When a N-on-O substitution in m-HfO2 (charge +2, at a 3-fold site of O, C1 symmetry, atom: the defect's N, with 1 O and 2 Hf as neighbours) is calculated with r2SCAN, the Einstein wavenumber ν̃_E in the stiffest direction with the remaining atoms held fixed is 763 1/cm, the Einstein wavenumber along the intermediate principal axis (all other atoms fixed) is 582 1/cm and the Einstein-oscillator wavenumber ν̃_E for one atom vibrating along its axis of smallest force constant in an otherwise rigid lattice is 347 1/cm. We ran r2SCAN on C on Si's site next to N on C's site in 4H-SiC in P63mc (4H polytype, charge +1, Cs symmetry, atom: the defect's N, with 3 Si as neighbours) and found that its Einstein wavenumber ν̃_E in the stiffest direction with the remaining atoms held fixed is 752 1/cm, its Einstein wavenumber along the intermediate principal axis (all other atoms fixed) is 739 1/cm and its Einstein-oscillator wavenumber ν̃_E for one atom vibrating along its axis of smallest force constant in an otherwise rigid lattice is 451 1/cm.